{"compound": "Mn4FeSb5", "space_group": "C2221", "method": "DFT-r2SCAN", "mass density [g cm⁻³]": 6.98, "decomposition energy (negative if stable) [meV atom⁻¹]": 38, "energy of cohesion [eV/atom]": 3.18, "electronic DOS g(E_F) [per eV per atom]": 0.39}
{"compound": "LiMnP", "space_group": "P4/nmm", "method": "r2SCAN+rVV10", "mass density [g cm⁻³]": 3.19, "energy of cohesion [eV/atom]": 3.44, "lab value": "density = 3.05 g/cm³ (LiMnP type, measured density)"}